Simulation summary

tetragonal Ag3Co3Fe2 in P4mm by AM05 (remark: doubtful) → spin polarisation near the Fermi level -51.43 %
VMoSe4, sheet, on the lattice of WMoSe4 by PBEsol → electronic DOS in a window of about ±0.2 eV centered on the Fermi energy 0.683 states/eV per atom, largest on-site spin moment 0.009 μB
Ni4SiGe3 in Cm, -1.6% uniaxial strain along [100] by PBEsol → lattice parameter a 11.38 Å, b 3.737 Å, unit-cell parameter c 4.889 Å, crystallographic density D_x 7.828 g cm⁻³, mean nearest-neighbor separation 2.373 Å, shortest bond length from Si to its first coordination sphere 2.325 Å
orthorhombic ordered Si0.5Ge0.5 in Imm2 by GFN1-xTB (tight binding) → calculated minimum direct energy gap 0.207 eV
orthorhombic MnSc3Ge3 in Pnma by PBE → magnetic moment per atom 0.00 Bohr magnetons per atom
TaNbC2 in P-6m2 by PBEsol → electronic DOS in a window of about ±0.4 eV centered on the Fermi energy 0.738 states/eV per atom
Ru4GeSi3 in R3, +1.5% biaxial strain in the (0001) plane by r2SCAN → average volume per atom 13.7 Å^3/atom
Hf3NbS8 in P2/m, +1.5% uniaxial strain along [010] by r²SCAN+D3(BJ) → strain energy 2.131 meV/atom, σ_uniaxial (tensile > 0) 2.155 GPa
trigonal Mg6S5Se in P3m1 by MACE-MPA-0 (machine-learned potential) → average volume per atom 23.9 Å^3/atom
orthorhombic TaSiCSn in Pmm2 by PBEsol → min. optical phonon freq. at Γ (imag. as negative) 76.22 cm-1
Ge2SbPO in Cm, -0.75% biaxial strain in the (100) plane by PBEsol → strain energy 0.969 meV/atom, average in-plane stress (tensile positive) -0.920 GPa
tetragonal ordered InP0.5As0.25Sb0.25 in P-4m2, at p = 2 GPa by GFN1-xTB (tight binding) → average volume per atom 27.8 Å^3/atom
rhombohedral AlBiO3 in R3m, +1.2% equibiaxial strain in (0001) by revPBE → calculated band gap 2.68 eV
rhombohedral ordered ZnSe0.5Te0.5 in R3m by PET-OMat-S+D3(BJ) (machine-learned potential) → VRH shear modulus G 22.59 GPa, polycrystalline Young's modulus (Hill) 59.41 GPa, second-order elastic constant C11 90.41 GPa, second-order elastic constant C12 36.76 GPa, second-order elastic constant C13 32.22 GPa, second-order elastic constant C33 97.62 GPa
tetragonal PbSc2La2Si in I4mm by PET-OMAD-S (machine-learned potential) → average volume per atom 26.6 Å^3/atom
monoclinic ordered Mg0.25Cd0.25Zn0.5O in Pm, +2% equibiaxial strain in (100) by HSE06@PBE → calculated minimum direct energy gap 2.327 eV
trigonal Au2Li in P-3m1 by optB88-vdW (remark: without LO-TO splitting) → ω_max(Γ) 411 cm-1
orthorhombic VTaTi2Si4 in Pmmm, under uniaxial strain of +1.5% in the [010] direction, other dimensions fixed by r2SCAN → mean nearest-neighbor separation 2.541 Å, shortest bond length from Ta to its first coordination sphere 2.602 Å, longest Ta–X distance (X = first-shell neighbor) 2.936 Å
tetragonal GaMn2CrN in P4/mmm, ordered, space group P4/mmm, 33% unlike pairs by SevenNet-l3i5 (machine-learned potential) → ΔH_f -0.36 eV atom⁻¹
Mg2WB6 in P6/mmm, +2% biaxial strain in the (0001) plane by PBEsol → calculated band gap 0.00 eV
orthorhombic RhMo7 in Amm2 by MACE-MPA-0 (machine-learned potential) → average volume per atom 15.7 Å^3/atom
tetragonal ordered Sn0.25Si0.75 in P-4m2, fixed GeSi3 cell by PBEsol → bulk elastic modulus 116 GPa
hexagonal CuPt2Co in P-6m2 by PET-OMat-S (machine-learned potential) → bulk elastic modulus 199 GPa
orthorhombic ordered AgCoAl0.5Ga0.5O3 in Pmm2, FM spin arrangement by PBEsol (remark: doubtful: it includes the strain energy of another functional's geometry) → ΔH_f -1.15 eV atom⁻¹